DFT results

Ba2 La1 Nb1 O6 [C2/m], sheared by +1.5% between the [010] and [100] axes / HSE / calculated E_g (direct) 4.735 eV / energy relative to the unstrained structure 0.352 meV per atom / shear component of the stress tensor 0.471 GPa
In2 S1 Se2 [Cc] / HSE / calculated E_g (direct) 1.908 eV / harmonic average of the effective mass of holes over crystal directions 0.515 mₑ
O6 Pb3 Se1 [R-3] / r2SCAN+rVV10 / calculated E_g (direct) 2.179 eV
C12H14N2O2Te4 [P21/c] / DSH+SOC / calculated E_g (direct) 1.955 eV